crystal & space group & system & functional & remark & result \\
\hline
LaCl3(10-10) & - & reaction La* + Cl* + NH3(g) → La(NH2)* + HCl(g) at a top La atom (originally bonded to 8 Cl), 1.96 nm² cell & RPBE//r2SCAN+rVV10 & not checked against measurements & ligand uptake energy (negative = exothermic) 1.17 eV \\
Al2O3/Al0.25Ga0.75N(0001) stack & - & Ga atom (bonded to 3 N at 1.95 to 1.97 Å; 1.9 Å from the defect's centre; 3.5 Å into the Al0.25Ga0.75N from the interface at the Ga face (0001) of Al0.25Ga0.75N) at an N vacancy (charge +1; 4.0 Å into the Al0.25Ga0.75N from the interface at the Ga face (0001) of Al0.25Ga0.75N) in a stack & r2SCAN ΔSCF on HSE06 geometries & atoms' shifts narrowly missed their lab check; one small model of the interface; the glass has partly ordered & Ga 2p binding energy shift referenced to the average in the interior of defect-free Al0.25Ga0.75N 0.51 eV \\
hexagonal lanthanum oxide & P-3m1 & F_O-V_O complex, charge -1, spin 1, on the O site with 6 La at a mean 2.73 Å and the O site with 4 La at a mean 2.39 Å, about Cs symmetry, nucleus: La with 7 O at 2.32 to 2.75 Å, 6.62 Å from the atom with the most spin, mean of 2 alike & r2SCAN on HSE06 geometries & hardly checked against measurements for such a metal; the orbital term is left out, and may be large; the isotropic part lacks core polarization & A_iso(¹³⁹La) 8.52 MHz; lanthanum-139 axial hyperfine parameter b (with A∥ = a + 2b) -0.15 MHz \\
amorphous SiO2 (4.1 F nm⁻²) & - & ligand transfer F* + Si(CH3)3(NMe2) → NMe2* + SiF(CH3)3, which hands NMe2 to a top Si atom (originally bonded to 3 O and 1 F), 1.45 nm² surface cell & ωB97M-V//r2SCAN+rVV10 with a CCSD(T) cluster correction & not checked against measurements; one patch of a glass that a learned potential made; the surface is metastable, as it has a lower form & ΔE_ads before reaction (negative if bound) -0.56 eV; reaction energy from the separated reactants to the separated products -0.33 eV; reaction energy before product desorption, relative to the separated reactants -0.52 eV; energy change on desorption of the gaseous product 0.19 eV \\
a shorted capacitor of wurtzite AlN (0001) between Pt(111) electrodes & - & 8 cation planes thick, fcc Pt strained to fit the film, abrupt single-domain model, with 1/3 H added for each outermost cation at its top interface, at the bottom electrode & TASK on r2SCAN+rVV10 geometries & the same calculation in r2SCAN+rVV10 missed its lab check; an electrode reconstructed; includes any change in the interface's bonding & Φn(P away from electrode) − Φn(P toward electrode) 0.01 eV \\
cobalt & P63/mmc & randomly placed interstitial N atoms, 12.0 defects per 100 lattice sites, initialized ferromagnetically & DFT (PBEsol) & - & rough proportion of the projected density of states (PDOS) at the Fermi energy due to cobalt 99 %; rough proportion of the projected density of states (PDOS) at the Fermi energy due to nitrogen 1 % \\
amorphous InGaZnO_x (In/Ga/Zn molar ratio 3/1/1) & - & O atom (bonded to 3 In; to 3 In and 1 Ga without the defect; 3.36 Å from the defect) at an O vacancy (charge 0; the missing O was bonded to 4 In; nearest metals In at 1.8 Å, In at 2.1 Å, In at 2.4 Å, In at 2.6 Å and In at 3.8 Å) & LAK on r2SCAN geometries & such values missed their lab check; a learned potential made the glass & C_Q (e²qQ/h) of ¹⁷O 3.05 MHz \\
bare Cu2O(111) & - & O atom (in C2F3O2; bonded to C; accepting an H bond from O) of reacted CF3COOH (split into C2F3O2 (on Cu) and H (on O)), coverage 0.81 per nm² & r2SCAN on r2SCAN+rVV10 geometries & another termination may be more stable; the surface is metastable, as it has a lower form; includes a rearrangement of the slab; other products may be lower; less sure, as electrons probably drifted into a level that the hole pulls down & Bader charge of O with the core hole (hole charge included) -0.69 e; ΔN_Bader of the adsorbate (core-hole state minus ground state, overestimates charge transfer) 0.26 \\
TiO2 in the rutile structure with Ti partially replaced by Mg and Sb (2 and 4, respectively, in 12 formula units) & - & lowest arrangement found, stress-free, space group Pmmn, the ideal rutile cell's axes a ≤ b & DFT-LDA & not checked against measurements & unit cell parameter a 4.599 Å; b 4.599 Å; unit-cell edge length c 3.023 Å; formula-unit volume 31.97 Å3; maximum deviation of the cell angles from 90° 0.5 ° \\
aqueous conversion of [WO2(C6H4O2)2]²⁻ (distorted octahedral, singlet, ligand bound by 4 phenolic O) to [WO2(C6H4O2)(C6H5O2)(OH)]²⁻ (octahedral, singlet, ligand bound by 3 phenolic O, protonated at phenolic O) & - & balanced by liquid water; ligand, in any protonation state: catecholate & LC-ωPBE-D3(BJ)/SMD//B3LYP-D4 with no outer waters & not checked against measurements & standard Gibbs free energy change at 25 °C 22.3 kJ/mol \\
α-alumina & - & Zn_Al-Zr_Al complex, charge +1, spin 1/2, about C1 symmetry, nucleus: Al with 6 O at 1.82 to 2.00 Å, 1.86 Å from the atom with the most spin & DD-PBE0 on HSE06 geometries & the isotropic part lacks core polarization & ²⁷Al Fermi contact coupling A_iso -27.9 MHz; ²⁷Al anisotropic hyperfine constant b (A∥ = a + 2b) 1.22 MHz \\
Ge(100)-(2×1), with one OH and one H on each dimer, and every OH on the same side of the row & - & reacted SiH2Cl2 (split into Cl2H2OSi (with OH from the slab, with no bond to the surface) and H (on Ge)), coverage 0.78 per nm² & r2SCAN on r2SCAN+rVV10 geometries & other products may be lower & vacuum-level shift upon adsorption (vs. the adsorbate-free surface) 0.03 eV \\
a Si vacancy with added 3 H near the interface of SiO2 on 4H-SiC(11-20) & - & 2.3 Å into the 4H-SiC from interface 1 & HISS & one site in one model; shallow levels aren't counted & stable charge state at the VBM of 4H-SiC 0.00 e; stable defect charge in the n-type limit (EF = E_CBM) of 4H-SiC -1 e \\
zirconium diboride & P6/mmm & interstitial Cr diffusion & PBEsol on r2SCAN geometries & not checked against measurements; may not be converged with the cell's size & solution energy at the highest saddle point, relative to bulk Cr 10.44 eV \\
C_Si at the coincidence-site-lattice interface between Si-terminated NiSi2(111) and O-terminated α-quartz SiO2(0001) & - & substituting for Si 2.2 Å from the interface plane, one solute atom per 0.88 nm², matched at 7:4 surface cells, rotated by 19.1°, SiO2 strained by 2.4% and 2.4% & r2SCAN meta-GGA & not checked against measurements; an idealized interface, with no sites tried inside the SiO2; the partner has distorted & segregation energy from its most stable form, off the lattice sites beside an empty Si site, in bulk NiSi2 (negative if bound) -0.45 eV \\
beta-Ga2O3 & C2/m & Re on Ga's site, charge +2, spin 1, on the Ga site with 6 O at a mean 2.00 Å, about C1 symmetry, nucleus: Ga with 4 O at 1.81 to 1.92 Å, 3.41 Å from the atom with the most spin & DD-PBE0 on HSE06 geometries & - & ⁶⁹Ga nuclear quadrupole coupling eQV_zz/h 33.0 MHz; ∫(ρ↑ − ρ↓) dV over the atom's Voronoi cell 0.007 electrons \\
amorphous Ga-Zn-O with Ga:Zn = 5:1 & - & O atom (bonded to 3 Ga; 3.79 Å from the defect) at an O vacancy holding two H (charge +2; as one H on metal and a hydroxyl; the missing O was bonded to 3 Ga; nearest metals Ga at 1.6 Å, Ga at 2.6 Å, Ga at 3.0 Å, Ga at 3.3 Å and Ga at 3.3 Å) & r2SCAN meta-GGA & such values missed their lab check; a learned potential made the glass & C_Q (e²qQ/h) of ¹⁷O 5.01 MHz; asymmetry parameter η of the electric field gradient tensor 0.23 \\
MgZn3Se4 & P-43m & Cu on Mg's site, an ordered alloy & HSE06 hybrid DFT & this method missed its lab check on levels & ZPL energy for electron capture by the 0 charge state 1.76 eV; reorganisation energy λ for electron capture by a centre of charge 0 0.25 eV; average phonon energy ⟨ħω⟩ for electron trapping at a defect of charge 0 21 meV; lower bound on the HR factor for electron capture at charge 0 11.8; classical electron capture barrier ΔEb (initial charge 0) 2.25 eV; peak photon energy emitted if electron capture by the 0 charge state is radiative 1.51 eV \\
InF3(01-12) & - & ligand transfer F* + TiCl4 → Cl* + TiFCl3, which hands Cl to a top In atom (originally bonded to 6 F; already with 1 Cl in place of as many F), 1.17 nm² cell & rev-vdW-DF2//r2SCAN+rVV10 & not checked against measurements & ΔE_ads before reaction (negative if bound) -1.43 eV; reaction energy from the separated reactants to the separated products -0.24 eV \\
a 3-atom Rh cluster on bare Si(100), with buckled dimers (p(2×2)) & - & lowest form found, including any reaction with the surface & DFT (PBEsol) & the same calculation in r2SCAN+rVV10 missed its lab check; an atom lies within the surface; the lowest form lies wholly beneath the top layer; it reacts with the surface, and a lower structure may well be missing & Eb = [n E_adatom/slab − E_cluster/slab − (n − 1) E_slab]/n 0.86 eV; formation energy per atom relative to the bulk metal -0.80 eV \\
pristine ZrN(100) & - & ordered monolayer of the phosphonic acid C4H11O3P (R-PO(OH)2 → RPO3H* + ½ H2, R = butyl), packing density 4.77 molecules/nm², 1 per supercell & optB88-vdW on rev-vdW-DF2 geometries & not checked against measurements; noisy by about 0.05 eV & substrate work function before coating 2.71 eV \\
NH3 adsorbate on Al/Cu-terminated η2-CuAl(001) slab (axes b < c < a) & - & - & rev-vdW-DF2 & this method missed its lab check & adsorption energy, with more negative values meaning stronger binding -1.12 eV \\
Al0.75Sc0.25N, layered hexagonal, buckling suppressed by constraint, Hf dopant on 6.25% and compensating V_cation on 2.08% of cation sites & - & on a wurtzite-phase (0001) template at +1% epitaxial strain, single quasirandom Al32Sc12Hf3N48 supercell & r2SCAN+rVV10 & not checked against measurements & energy above the wurtzite film 144.8 meV per formula unit \\
bare monoclinic ZrO2(001) & - & etch step *ZrCl2 + HCl(g) → *ZrCl2-Cl + H (on 1 O), where Cl is shared with Zr (HCl splitting its H-Cl bond; once the site has reacted with 2 HCl), 1.07 nm² cell & r2SCAN+rVV10 & not checked against measurements; the surface is metastable, as it has a lower form & E(product) − E(separated reactants) -1.40 eV; energy change for the same dissociation from isolated reactants to the lowest-energy product found, in any bonding arrangement -1.42 eV \\